{"compound": "La5PdGa2", "space_group": "Pbam, No. 55", "method": "r2SCAN", "L*": 81, "redness (a*)": -2, "CIE b*": 4, "C*_ab": 4}
{"compound": "KMnTc2O8", "space_group": "P-3m1, No. 164", "method": "r2SCAN", "L*": 42, "redness (a*)": 10, "CIE b*": -15, "C*_ab": 18}
{"compound": "CaAgZn", "space_group": "Pnma, No. 62", "method": "r2SCAN", "L*": 88, "redness (a*)": -2, "CIE b*": 1, "C*_ab": 2}
{"compound": "MoGaGe", "space_group": "P3212, No. 153", "method": "r2SCAN", "L*": 76, "redness (a*)": -1, "CIE b*": 0.00, "C*_ab": 1}
{"compound": "BaSrIrO4", "space_group": "I4mm, No. 107", "method": "r2SCAN", "L*": 47, "redness (a*)": -2, "CIE b*": 1, "C*_ab": 2}
{"compound": "ScCu2Ga3", "space_group": "Immm", "method": "r2SCAN", "L*": 83, "redness (a*)": 1, "CIE b*": 1, "C*_ab": 1}
{"compound": "Pd5ZnAl4", "space_group": "P4/mmm, No. 123", "method": "r2SCAN", "L*": 83, "redness (a*)": 7, "CIE b*": 47, "C*_ab": 48}
{"compound": "Ti5Si3N", "space_group": "P63/mcm, No. 193", "method": "r2SCAN", "L*": 76, "redness (a*)": 1, "CIE b*": 1, "C*_ab": 1}
{"compound": "SrPd5Bi2", "space_group": "Immm", "method": "r2SCAN", "L*": 79, "redness (a*)": 1, "CIE b*": 7, "C*_ab": 7}
{"compound": "La3Rh7P4", "space_group": "C2/m", "method": "r2SCAN", "L*": 75, "redness (a*)": 2, "CIE b*": 3, "C*_ab": 4}
{"compound": "Mg2PdZn3", "space_group": "R-3m, No. 166", "method": "r2SCAN", "L*": 86, "redness (a*)": -1, "CIE b*": 7, "C*_ab": 7}
{"compound": "Cu5AgAu4", "space_group": "P4/mmm, No. 123", "method": "r2SCAN", "L*": 84, "redness (a*)": 2, "CIE b*": 11, "C*_ab": 11}
{"compound": "CaMgIn2", "space_group": "P4/mmm, No. 123", "method": "r2SCAN", "L*": 90, "redness (a*)": 0.00, "CIE b*": 2, "C*_ab": 2}
{"compound": "Pt2Sb", "space_group": "Aea2, No. 41", "method": "r2SCAN", "L*": 81, "redness (a*)": 0.00, "CIE b*": 2, "C*_ab": 2}
{"compound": "Au3Cd5", "space_group": "I4/mcm, No. 140", "method": "r2SCAN", "L*": 92, "redness (a*)": 0.00, "CIE b*": 1, "C*_ab": 1}
{"compound": "LaGa4Al2", "space_group": "Immm", "method": "r2SCAN", "L*": 83, "redness (a*)": -1, "CIE b*": 3, "C*_ab": 3}
{"compound": "CaZrRh", "space_group": "P4/nmm, No. 129", "method": "r2SCAN", "L*": 70, "redness (a*)": 5, "CIE b*": 0.00, "C*_ab": 5}
{"compound": "Y4SiS3", "space_group": "Pm-3m", "method": "r2SCAN", "L*": 60, "redness (a*)": 3, "CIE b*": 2, "C*_ab": 4}
{"compound": "SrAuCd", "space_group": "Pnma, No. 62", "method": "r2SCAN", "L*": 81, "redness (a*)": 1, "CIE b*": 2, "C*_ab": 2}
{"compound": "Ca2Ni3IrGe4", "space_group": "P-4m2", "method": "r2SCAN", "L*": 79, "redness (a*)": 1, "CIE b*": 11, "C*_ab": 11}
{"compound": "Hf2TaGe6", "space_group": "C222", "method": "r2SCAN", "L*": 81, "redness (a*)": 1, "CIE b*": -1, "C*_ab": 2}
{"compound": "CaPt3Si", "space_group": "I4mm, No. 107", "method": "r2SCAN", "L*": 81, "redness (a*)": 0.00, "CIE b*": 3, "C*_ab": 3}
{"compound": "La2Pt3", "space_group": "Immm", "method": "r2SCAN", "L*": 73, "redness (a*)": 2, "CIE b*": 0.00, "C*_ab": 2}
{"compound": "Cu2AgAu", "space_group": "P4/mmm, No. 123", "method": "r2SCAN", "L*": 86, "redness (a*)": 3, "CIE b*": 13, "C*_ab": 14}
{"compound": "Mg6SnBi2", "space_group": "Immm, No. 71", "method": "r2SCAN+rVV10", "L*": 72, "redness (a*)": 2, "CIE b*": -7, "C*_ab": 8}
{"compound": "YNbB4", "space_group": "P6/mmm, No. 191", "method": "r2SCAN", "L*": 77, "redness (a*)": 1, "CIE b*": 3, "C*_ab": 3}
{"compound": "GdPt", "space_group": "Pnma, No. 62", "method": "r2SCAN", "L*": 72, "redness (a*)": 0.00, "CIE b*": -4, "C*_ab": 4}
{"compound": "La6PdSe5", "space_group": "C2/m", "method": "r2SCAN+rVV10", "L*": 52, "redness (a*)": 10, "CIE b*": -8, "C*_ab": 13}
{"compound": "Ba3Ge5", "space_group": "Cmcm, No. 63", "method": "r2SCAN", "L*": 69, "redness (a*)": -4, "CIE b*": -1, "C*_ab": 4}
{"compound": "Ca2Ag5Zn12", "space_group": "R-3m, No. 166", "method": "r2SCAN", "L*": 89, "redness (a*)": 1, "CIE b*": 4, "C*_ab": 4}
{"compound": "Zr2Pd2In", "space_group": "P42/mnm, No. 136", "method": "r2SCAN", "L*": 79, "redness (a*)": -2, "CIE b*": 3, "C*_ab": 3}
{"compound": "Nb3O", "space_group": "R-3c", "method": "r2SCAN", "L*": 80, "redness (a*)": 1, "CIE b*": 2, "C*_ab": 2}